Calculated properties

Ca3YO4 (C2/m)
functional: r2SCAN meta-GGA
shear modulus: 86 GPa
Young's modulus: 211 GPa

orthorhombic Cs2Er2W2SiO12 (P2_12_12_1)
functional: PBE0
energy of formation: -2.77 eV/atom